Computed values

r²SCAN with HSE06 band edges run on AlAs (aluminium arsenide), substitutional Bi impurity at the Al site finished: ZPL for capture of a valence-band hole (initial charge state 0) = 1.07 eV, reorganization energy for hole capture by the q = 0 defect = 0.19 eV, mean energy of the phonons coupled to hole capture by a centre of charge 0 = 32 meV, classical barrier ΔE_b for non-radiative hole capture in the 0 charge state = 1.02 eV, PL FWHM (300 K, hole capture, initial charge 0) = 0.25 eV
LC-ωPBE-D3(BJ)/SMD//B3LYP-D4 run on the aqueous reaction Si(CH3)3(OSi(OH)3) + H3PO4 → Si(CH3)3(OP(O)(OH)2) + Si(OH)4, undissociated molecules at 1 mol/L in pure water, no explicit solvent (remark: checked against only a few measurements) finished: G(products) − G(reactants) at 25 °C = -5.2 kJ/mol
r2SCAN meta-GGA run on InGaZnO4 (P2/m), Ga_Zn, Ga and Zn ordered in rows, charge +1 (remark: such values missed their lab check, which had only other elements) finished: defect-induced change in the 3d binding energy of one indium atom 3.5 Å from the center of the defect (initial-state model, relative to the perfect crystal) = 0.31 eV
r²SCAN+rVV10 run on otherwise H-covered Si(001)-2×1 with rebonded SB steps, reaction PH3(g) → PH2* + H* (dissociative adsorption; PH2 goes to the Si atom and H to the Ge atom) at two neighbouring rebonded atoms at a step's foot (bare Si and bare Ge), 4.73 nm² cell finished: d_P-Si (new bond, final state) = 2.27 Å, d_H-Ge (new bond, final state) = 1.54 Å